SnHgAg2Te3S(001) surface in Cm, no. 8 / DFT-r2SCAN / surface formation energy 0.22 J/m2
Ti4BN2(130) surface in Cmcm, no. 63 / DFT-r2SCAN / surface formation energy 2.10 J/m2
spinel CdIn2Se4 in Fd-3m, (110) surface / r2SCAN+rVV10 (remark: may be polar) / surface formation energy 0.55 J/m2
HgAgBr3(100) surface in C2/m, no. 12 / r2SCAN+D4 (remark: perhaps lowered by a distortion) / surface formation energy 0.14 J/m2
WHf15O32(100) surface in Cm, no. 8 / DFT-r2SCAN / surface formation energy 1.32 J/m2
In3Pd12Ta(103) surface in I4/mmm, no. 139 / DFT-r2SCAN / surface formation energy 1.52 J/m2
SnAuZnCuS4(211) surface in I-4, no. 82 / r2SCAN+rVV10 / surface formation energy 0.54 J/m2
GaNb3C2(20-21) surface in P63/mmc, no. 194 / DFT-r2SCAN / surface formation energy 2.18 J/m2